At the PBEsol ΔSCF on r2SCAN+rVV10 geometries level, a Ta atom (in C6H18N3Ta; bonded to 3 N, and to O of the surface) of the adsorbed product of the step O-Ta(NMe2)4* + H → O-Ta(NMe2)3* + HNMe2 (earlier: Ta(NMe2)5 binds at O-H and loses NMe2 as HNMe2) on (101) surface of α-cristobalite SiO₂ with a single-silanol density of 4.9 nm⁻² (adsorbed at an areal density of 0.61/nm²) (remark: not checked against measurements; the product may have lower forms; about the mean of a spin-split line; less sure for a transition metal in a compound) shows a Ta 4f7/2 CLS relative to Ta with 5 N neighbors in gaseous Ta(N(CH3)2)5 of 0.47 eV.
At the HSE06 ΔSCF on r2SCAN+rVV10 geometries level, a surface Ta atom (bonded to 5 O, and to N of the adsorbate; 3.7 Å below the adsorbate-free surface's top heavy atom) beside intact adsorbed pyridine on a-Ta₂O₅ (4.7 OH/nm²) (adsorbed at an areal density of 0.79/nm²) (remark: its lab check passed, but had no case like this; one small patch, and a learned potential made the glass; the surface is metastable, as it has a lower form; less sure for a transition metal in a compound) shows a binding energy offset of the tantalum 4f7/2 photoemission peak from the substrate's own peak of -0.31 eV.